Computed values

We ran DD-RSH-CAM on Co on Al's site in Ga3AlP4 [P-43m] (an ordered alloy) and found that its distance from the Co atom to its nearest neighbour, P (charge 0) is 2.38 Å, its displacement of the Co atom from the lattice site (charge 0) is 0.01 Å, its distance from the Co atom to its nearest neighbour, P (charge -1) is 2.38 Å and its displacement of the Co atom from the lattice site (charge -1) is 0.00 Å.